Simulation summary

When the (100) surface of ScRhAu2 (I-4m2) (4.0 Å film) is calculated with BLYP (remark: doubtful), the density of states within about 0.2 eV of the Fermi level is 0.442 states/eV per atom. We ran HSE06 hybrid DFT on the (110) RuFeRhGa surface (No. 216) (6.3 Å thick film) and found that its density of states within about 0.2 eV of the Fermi level is 0.340 states/eV per atom, its spin polarisation near the Fermi level is -6.19 % and its largest spin moment on one atom is 3.621 μB. We ran HISS on the (010) Mo2C surface (No. 58) (10.4 Å thick film) and found that its density of states within about 0.2 eV of the Fermi level is 0.453 states/eV per atom. We ran r2SCAN meta-GGA on Ca2Pd6Sn (No. 164) and found that its density of states within about 0.2 eV of the Fermi level is 0.355 states/eV per atom. When the (100) surface of LaRh2P2 (P4/nmm) (12.5 Å film) is calculated with rVV10, the density of states within about 0.2 eV of the Fermi level is 0.396 states/eV per atom. We ran r2SCAN meta-GGA on Y3Rh2In (No. 123) and found that its density of states within about 0.2 eV of the Fermi level is 0.492 states/eV per atom. We ran HSE06 hybrid DFT on the (110) V4Pt5Au surface (No. 123) (7.6 Å thick film) and found that its density of states within about 0.2 eV of the Fermi level is 0.785 states/eV per atom. We ran DFT (PBEsol) on the (110) In2PSb surface (No. 38) (9.1 Å thick film) and found that its density of states within about 0.2 eV of the Fermi level is 0.289 states/eV per atom. We ran HSE06 hybrid DFT on the (110) WCr surface (No. 221) (6.4 Å thick film) and found that its density of states within about 0.2 eV of the Fermi level is 0.692 states/eV per atom. When the (110) WNi3Zn2 surface (No. 123) (3.8 Å thick film) is calculated with HSE06 hybrid DFT, the density of states within about 0.2 eV of the Fermi level is 0.324 states/eV per atom. We ran DFT (PBEsol) on the (001) surface of MnAsSe (P21/c) (8.0 Å film) and found that its density of states within about 0.2 eV of the Fermi level is 0.559 states/eV per atom, its spin polarisation near the Fermi level is -21.10 % and its largest spin moment on one atom is 2.451 μB. We ran HSE12 on the (001) ZrPtGa2 surface (No. 62) (19.7 Å thick film) and found that its density of states within about 0.2 eV of the Fermi level is 0.279 states/eV per atom. When a film with its surfaces parallel to the (100) planes of ZnIn8 (slab thickness ca. 10 Å, Miller indices {110} in the underlying cubic lattice, Al substitution at the outermost In positions) is calculated with r2SCAN meta-GGA, the density of states within about 0.2 eV of the Fermi level is 0.456 states/eV per atom. We ran r²SCAN+rVV10 on the (10-10) WNi3 surface (No. 194) (8.7 Å thick film) and found that its density of states within about 0.2 eV of the Fermi level is 0.716 states/eV per atom. We ran DFT (PBEsol) on HfRhPdSn (No. 216) and found that its density of states within about 0.2 eV of the Fermi level is 0.575 states/eV per atom and its mean Fermi velocity is 3.888 10⁵ m/s. When the (11-20) MgSc2O surface (No. 160) (4.8 Å thick film) is calculated with DFT (PBEsol), the density of states within about 0.2 eV of the Fermi level is 1.191 states/eV per atom. When the (001) surface of PdAu2Al6 (Immm) (19.0 Å film) is calculated with HSE06 hybrid DFT, the density of states within about 0.2 eV of the Fermi level is 0.364 states/eV per atom. When a (11-20) film of AgZnGa (about 9 Å thick, with Au for the outermost Ag) is calculated with HSE06 hybrid DFT (remark: doubtful), the density of states within about 0.2 eV of the Fermi level is 0.236 states/eV per atom. When the (100) surface of Zr4RhGe (I422) (13.1 Å film) is calculated with HSE06 hybrid DFT, the density of states within about 0.2 eV of the Fermi level is 0.759 states/eV per atom. We ran DFT (PBEsol) on the (110) surface of Mg4IrCu (P4/mmm) (9.1 Å film) and found that its density of states within about 0.2 eV of the Fermi level is 0.508 states/eV per atom. When a 2D sheet of InBi2Te4 (No. 166) (2-layer) is calculated with r²SCAN+D4, the density of states within about 0.2 eV of the Fermi level is 0.459 states/eV per atom. We ran r2SCAN meta-GGA on the (010) Ta2NiGe surface (No. 11) (3.6 Å thick film) and found that its density of states within about 0.2 eV of the Fermi level is 0.754 states/eV per atom. When the (010) TiNiAl6 surface (No. 12) (7.8 Å thick film) is calculated with r2SCAN meta-GGA, the density of states within about 0.2 eV of the Fermi level is 0.601 states/eV per atom. When Ta4Rh (No. 87) is calculated with HSE12+SOC, the density of states within about 0.2 eV of the Fermi level is 0.453 states/eV per atom. We ran DFT-LDA on the (100) CrIr2Rh surface (No. 139) (7.5 Å thick film) and found that its density of states within about 0.2 eV of the Fermi level is 1.199 states/eV per atom, its spin polarisation near the Fermi level is 18.43 % and its largest spin moment on one atom is 2.152 μB. When the (0001) surface of Ru5Ni2 (R-3m) (14.8 Å film) is calculated with DFT (PBEsol), the density of states within about 0.2 eV of the Fermi level is 1.408 states/eV per atom. We ran MS0 on Ti4C3O (R-3m) and found that its density of states within about 0.2 eV of the Fermi level is 0.391 states/eV per atom. We ran HSE06 hybrid DFT on the (100) SrLa4Te5 surface (No. 139) (6.8 Å thick film) and found that its density of states within about 0.2 eV of the Fermi level is 0.427 states/eV per atom. We ran r2SCAN meta-GGA on a (10-10) film of ScZr8 (about 7 Å thick ({11-20} on the underlying hexagonal axes), with Ta for the outermost Zr) and found that its density of states within about 0.2 eV of the Fermi level is 1.814 states/eV per atom. When Fe3Co2Pt4 (C2/m) is calculated with BEEF-vdW, the density of states within about 0.2 eV of the Fermi level is 0.724 states/eV per atom, the spin polarisation near the Fermi level is -48.12 % and the largest spin moment on one atom is 2.985 μB. When the (101) Sr2YCu3O6 surface (No. 123) (3.6 Å thick film) is calculated with HSE06 hybrid DFT, the density of states within about 0.2 eV of the Fermi level is 0.484 states/eV per atom. When Sr3Au4Al2 (No. 12) is calculated with r²SCAN+rVV10, the density of states within about 0.2 eV of the Fermi level is 0.541 states/eV per atom.